Computed values

Task: estimate the HSE12s result for the monoclinic Pt2Pd5 (0 0 1) surface (C2/m) (6.1 Å film).
Answer: theoretical electronic band gap 0.00 eV

Q: What does DFT (r2SCAN) give for the (110) surface of Sc5Ir4In (P4/mmm) (4.4 Å film)?
A: The theoretical electronic band gap is 0.00 eV.

Task: estimate the HSE12s result for the orthorhombic Pb2SnS3 (0 0 1) surface (Immm) (6.2 Å film).
Answer: theoretical electronic band gap 0.00 eV

Task: estimate the DFT (r2SCAN) result for the rhombohedral MgIr2Zn6 (11-20) surface (R-3m) (3.6 Å film).
Answer: theoretical electronic band gap 0.00 eV

Q: What does TASK give for orthorhombic ordered PbSnSe1.5Te0.5 (Amm2)?
A: The theoretical electronic band gap is 0.76 eV.

Task: estimate the hybrid DFT (HSE06) result for the rhombohedral Hf2CSb (11-20) surface (R-3m) (5.1 Å film).
Answer: theoretical electronic band gap 0.00 eV

Task: estimate the hybrid DFT (HSE06) result for tetragonal Ti3RhZn2 (P4mm).
Answer: theoretical electronic band gap 0.00 eV

Task: estimate the DFT (PBEsol) result for a (100) film of Sr2ZnPAs (about 14 Å thick (on the ordered crystal's own axes)).
Answer: theoretical electronic band gap 0.46 eV

Task: estimate the AM05 result for monoclinic Zr2Ti4MoN7 (C2/m).
Answer: theoretical electronic band gap 0.00 eV

Task: estimate the optB88-vdW result for the hexagonal MgScGa (10-10) surface (P63/mmc) (4.1 Å film).
Answer: theoretical electronic band gap 0.00 eV

Q: What does HISS give for the (100) surface of Tl2PtCl5Br (I4mm) (10.4 Å film)?
A: The theoretical electronic band gap is 3.34 eV.

Q: What does DFT (r2SCAN) give for the tetragonal Sc2TiZn3 (1 1 0) surface (P4/mmm) (9.1 Å film)?
A: The theoretical electronic band gap is 0.00 eV.

Task: estimate the hybrid DFT (HSE06) result for a (10-10) slab of trigonal potassium hexachloroniobate(IV) (K2NbCl6) (P-3m1) (11.9 Å film).
Answer: theoretical electronic band gap 0.00 eV

Task: estimate the hybrid DFT (HSE06) result for monoclinic ordered Ba1.5Sr1.5Sn0.5Ge1.5Pb (C2).
Answer: theoretical electronic band gap 0.00 eV

Task: estimate the hybrid DFT (HSE06) result for the monoclinic Ca4IrCu (0 0 1) surface (C2/c) (5.3 Å film).
Answer: theoretical electronic band gap 0.00 eV

Q: What does HISS+SOC give for the (110) surface of MgTaPt2 (P4/mmm) (10.1 Å film)?
A: The theoretical electronic band gap is 0.00 eV.

Task: estimate the PBEsol+DMFT result for the hexagonal ScNi2Sb (10-10) surface (P63/mmc) (10.9 Å film).
Answer: theoretical electronic band gap 0.00 eV

Q: What does DFT (r2SCAN) give for the (110) surface of Pd2NiAu3Sn6 (C2/m) (8.1 Å film)?
A: The theoretical electronic band gap is 0.00 eV.

Task: estimate the hybrid DFT (HSE06) result for monoclinic BeSnPBi (Cc).
Answer: theoretical electronic band gap 0.39 eV

Q: What does r²SCAN+SOC give for the (100) surface of SrCuGaSi2 (I-4m2) (4.3 Å film)?
A: The theoretical electronic band gap is 0.00 eV.

Q: What does hybrid DFT (HSE06) give for MgPb2SnSe2S2 (P21/m)?
A: The theoretical electronic band gap is 0.77 eV.

Task: estimate the DFT (r2SCAN) result for monoclinic ordered CdS0.75Te0.25 (Cm).
Answer: theoretical electronic band gap 0.85 eV

Q: What does r²SCAN+SOC give for Ba2SnTe3 (C2/c)?
A: The theoretical electronic band gap is 1.93 eV.

Q: What does r²SCAN+rVV10 give for a 2D form of monoclinic ordered InSe0.75S0.25 (P2/m) (1 layer)?
A: The theoretical electronic band gap is 2.01 eV.